{"formula": "ErNiAl", "sg": "P-62m, #189", "xc": "r2SCAN", "distance between the nearest nickel and aluminum atoms [Å]": 2.50, "distance between the nearest erbium and nickel atoms [Å]": 2.81}
{"formula": "Fe2Ti2O7", "sg": "C2/m, #12", "xc": "r2SCAN+U", "distance between the nearest titanium and oxygen atoms [Å]": 1.78, "distance between the nearest iron and oxygen atoms [Å]": 1.94}
{"formula": "Na2TlPuI6", "sg": "R3, #146", "xc": "r2SCAN+rVV10", "distance between the nearest plutonium and iodine atoms [Å]": 3.10, "distance between the nearest sodium and iodine atoms [Å]": 3.15, "distance between the nearest thallium and iodine atoms [Å]": 3.38}
{"formula": "Tl2BaCaI6", "sg": "R3", "xc": "r2SCAN+rVV10", "distance between the nearest calcium and iodine atoms [Å]": 3.11, "distance between the nearest barium and iodine atoms [Å]": 3.39, "distance between the nearest thallium and iodine atoms [Å]": 3.44}